Calculated properties

Q: What does r2SCAN+rVV10 give for Sn2InPd(111) (Cmce)?
A: The surface energy is 0.84 J/m2.

Q: What does r2SCAN+rVV10 give for NdNa3Br6(10-11) (R3)?
A: The surface energy is 0.33 J/m2.

Q: What does r²SCAN give for GaAuSr(112) (Imm2)?
A: The surface energy is 0.82 J/m2.

Q: What does r2SCAN+rVV10 give for Cd4TeSe3(110) (I-42m)?
A: The surface energy is 0.44 J/m2.